First-principles data

| Crystal | Space group | Case | Theory | Remark | ⁴⁷Ti isotropic hyperfine coupling constant [MHz] |
|---|---|---|---|---|---|
| rutile TiO2 | P42/mnm | F on O's site next to F on O's site, charge 0, spin 1, about C2 symmetry, nucleus: Ti with 6 O at 2.00 to 2.03 Å, with the most spin, mean of 2 alike | r²SCAN on HSE06 geometries | hardly checked against measurements for such a metal; much of the isotropic part may be the PAW potential's error; the orbital term is left out, and may be large; in a test radical the isotropic part was over 25% off the all-electron value | 4.32 |